First-principles data

the reaction MoNCl2* → MoNCl* + Cl* on Mo/N-terminated β-Mo2N(001) by harmonic transition-state theory on r²SCAN+rVV10//rev-vdW-DF2 (remark: the same calculation in rev-vdW-DF2 missed its lab check on barriers) => base-10 logarithm of the forward reaction rate constant in s⁻¹ at 200 °C 8.6, base-10 logarithm of the forward reaction rate constant in s⁻¹ at 300 °C 9.3, base-10 logarithm of the forward reaction rate constant in s⁻¹ at 400 °C 9.9, lg(k_rev/s⁻¹) at 300 °C, site-normalised, unit coverages 6.8
the reaction RuCl(CO)* → RuCl* + CO* on Ru/Si-terminated CsCl-type RuSi(110) by harmonic transition-state theory on r²SCAN+rVV10//rev-vdW-DF2 (remark: the same calculation in rev-vdW-DF2 missed its lab check on barriers) => base-10 logarithm of the forward reaction rate constant in s⁻¹ at 200 °C 3.1, base-10 logarithm of the forward reaction rate constant in s⁻¹ at 300 °C 4.7, base-10 logarithm of the forward reaction rate constant in s⁻¹ at 400 °C 5.8, lg(k_rev/s⁻¹) at 300 °C, site-normalised, unit coverages 7.3
the reaction Pt(acac)2* + H* → Pt(acac)* + Hacac* on Si-terminated PtSi(011) (axes b < a < c), Hacac: acetylacetone (enol), acac: acetylacetonate by harmonic transition-state theory on r²SCAN+rVV10//rev-vdW-DF2 (remark: the same calculation in rev-vdW-DF2 missed its lab check on barriers; a much lower path may exist; DFT didn't follow the whole path) => log10(kf/s⁻¹) at 200 °C, per site at unit coverages -2.6, log10(kf/s⁻¹) at 300 °C, per site at unit coverages -0.2, log10(kf/s⁻¹) at 400 °C, per site at unit coverages 1.6, lg(k_rev/s⁻¹) at 300 °C, site-normalised, unit coverages -23.1
the reaction Al(N(CH3)2)(C2H5)* → Al(N(CH3)2)* + C2H5* on Al/Sc-terminated Al3Sc(111) by harmonic transition-state theory on RPBE//rev-vdW-DF2 => base-10 logarithm of the forward reaction rate constant in s⁻¹ at 200 °C 0.4, base-10 logarithm of the forward reaction rate constant in s⁻¹ at 300 °C 2.6, base-10 logarithm of the forward reaction rate constant in s⁻¹ at 400 °C 4.2, lg(k_rev/s⁻¹) at 300 °C, site-normalised, unit coverages 5.3
surface reaction AlH3Br* + TiBr3* → TiHBr3* + AlH2Br* on the Al-terminated γ-TiAl(110) surface by harmonic transition-state theory on rev-vdW-DF2 (remark: this method missed its lab check on barriers; a bond is so stretched that an adsorbate may be little more than its pieces; further bonds break past the saddle) => log10(kf/s⁻¹) at 200 °C, per site at unit coverages 11.7, log10(kf/s⁻¹) at 300 °C, per site at unit coverages 11.9, log10(kf/s⁻¹) at 400 °C, per site at unit coverages 12.1, lg(k_rev/s⁻¹) at 300 °C, site-normalised, unit coverages 10.4
loss of a C atom from CCC* to the Ni/Si-terminated NiSi(111) surface, leaving C2* + C* by harmonic transition-state theory on rev-vdW-DF2 (remark: this method missed its lab check on barriers; a much lower path may exist) => base-10 logarithm of the forward reaction rate constant in s⁻¹ at 200 °C -8.4, base-10 logarithm of the forward reaction rate constant in s⁻¹ at 300 °C -4.6, base-10 logarithm of the forward reaction rate constant in s⁻¹ at 400 °C -1.9
surface reaction CF3C(O)O_ads → CF2C(O)O_ads + F_ads on single-crystal Ru(0001) by harmonic transition-state theory on r²SCAN+rVV10//rev-vdW-DF2 (remark: the same calculation in rev-vdW-DF2 missed its lab check on barriers) => base-10 logarithm of the forward reaction rate constant in s⁻¹ at 200 °C 2.2, base-10 logarithm of the forward reaction rate constant in s⁻¹ at 300 °C 4.1, base-10 logarithm of the forward reaction rate constant in s⁻¹ at 400 °C 5.4, lg(k_rev/s⁻¹) at 300 °C, site-normalised, unit coverages -1.2
elementary step CH4* → CH3* + H* at the Co/Si-terminated (110) surface of CoSi2 by harmonic transition-state theory on r²SCAN+rVV10//rev-vdW-DF2 (remark: the same calculation in rev-vdW-DF2 missed its lab check on barriers) => base-10 logarithm of the forward reaction rate constant in s⁻¹ at 200 °C 1.2, base-10 logarithm of the forward reaction rate constant in s⁻¹ at 300 °C 2.7, base-10 logarithm of the forward reaction rate constant in s⁻¹ at 400 °C 3.8, lg(k_rev/s⁻¹) at 300 °C, site-normalised, unit coverages 4.2, log10 of the fraction of gas-phase collisions with the surface that lead to reaction at 300 °C -8.2
CHCH2CCCH* → CH2CCCH* + CH* on Rh(211) by harmonic transition-state theory on rev-vdW-DF2 (remark: this method missed its lab check on barriers) => base-10 logarithm of the forward reaction rate constant in s⁻¹ at 200 °C 6.1, base-10 logarithm of the forward reaction rate constant in s⁻¹ at 300 °C 7.4, base-10 logarithm of the forward reaction rate constant in s⁻¹ at 400 °C 8.3, lg(k_rev/s⁻¹) at 300 °C, site-normalised, unit coverages 1.2
elementary step AlClI3* → AlI3* + Cl* at the Al/Ni-terminated (110) surface of NiAl by harmonic transition-state theory on rev-vdW-DF2 (remark: this method missed its lab check on barriers; an adsorbate has partly split; no saddle was found on the path) => base-10 logarithm of the forward reaction rate constant in s⁻¹ at 200 °C 5.8, base-10 logarithm of the forward reaction rate constant in s⁻¹ at 300 °C 7.2, base-10 logarithm of the forward reaction rate constant in s⁻¹ at 400 °C 8.2
reaction Al(hfac)(CH3)* → Al(hfac)* + CH3* on Cu(111), hfac: hexafluoroacetylacetonate by harmonic transition-state theory on optB88-vdW//rev-vdW-DF2 (remark: the same calculation in rev-vdW-DF2 missed its lab check on barriers) => base-10 logarithm of the forward reaction rate constant in s⁻¹ at 200 °C 1.2, base-10 logarithm of the forward reaction rate constant in s⁻¹ at 300 °C 3.1, base-10 logarithm of the forward reaction rate constant in s⁻¹ at 400 °C 4.5, lg(k_rev/s⁻¹) at 300 °C, site-normalised, unit coverages 11.0
the reaction CH3NH2* → CH3* + NH2* on W(110) by harmonic transition-state theory on r²SCAN+rVV10//rev-vdW-DF2 (remark: the same calculation in rev-vdW-DF2 missed its lab check on barriers; only an estimate, as no saddle converged) => base-10 logarithm of the forward reaction rate constant in s⁻¹ at 200 °C 1.1, base-10 logarithm of the forward reaction rate constant in s⁻¹ at 300 °C 2.9, base-10 logarithm of the forward reaction rate constant in s⁻¹ at 400 °C 4.3, lg(k_rev/s⁻¹) at 300 °C, site-normalised, unit coverages -10.6, log10 of the fraction of gas-phase collisions with the surface that lead to reaction at 300 °C -0.9
the reaction MoO2Cl2* + Si* → MoO2Cl* + SiCl* on Si-terminated Mo5Si3(110) by harmonic transition-state theory on rev-vdW-DF2 (remark: this method missed its lab check on barriers; a lower minimum lies just before the saddle) => log10(kf/s⁻¹) at 200 °C, per site at unit coverages 8.5, log10(kf/s⁻¹) at 300 °C, per site at unit coverages 9.5, log10(kf/s⁻¹) at 400 °C, per site at unit coverages 10.2
reaction (Cp)* → cyclo[CCHCHCHCH]* + H* on N-terminated ε-TaN(10-11) by harmonic transition-state theory on r²SCAN+rVV10//rev-vdW-DF2 (remark: the same calculation in rev-vdW-DF2 missed its lab check on barriers) => base-10 logarithm of the forward reaction rate constant in s⁻¹ at 200 °C 5.5, base-10 logarithm of the forward reaction rate constant in s⁻¹ at 300 °C 6.9, base-10 logarithm of the forward reaction rate constant in s⁻¹ at 400 °C 7.9, lg(k_rev/s⁻¹) at 300 °C, site-normalised, unit coverages -0.1
the reaction SiHCl* → SiCl* + H* on Ni(111) by harmonic transition-state theory on RPBE//rev-vdW-DF2 (remark: the saddle is mainly another motion than the bond's breaking) => base-10 logarithm of the forward reaction rate constant in s⁻¹ at 200 °C 13.0, base-10 logarithm of the forward reaction rate constant in s⁻¹ at 300 °C 13.0, base-10 logarithm of the forward reaction rate constant in s⁻¹ at 400 °C 12.9, lg(k_rev/s⁻¹) at 300 °C, site-normalised, unit coverages 6.6
splitting of chemisorbed CH3CCH into adsorbed CH3CC and a hydrogen adatom on Si-terminated Mo3Si(110) by harmonic transition-state theory on r²SCAN+rVV10//rev-vdW-DF2 (remark: the same calculation in rev-vdW-DF2 missed its lab check on barriers) => base-10 logarithm of the forward reaction rate constant in s⁻¹ at 200 °C 2.6, base-10 logarithm of the forward reaction rate constant in s⁻¹ at 300 °C 4.4, base-10 logarithm of the forward reaction rate constant in s⁻¹ at 400 °C 5.7, lg(k_rev/s⁻¹) at 300 °C, site-normalised, unit coverages 9.2, log10 of the fraction of gas-phase collisions with the surface that lead to reaction at 300 °C 0.0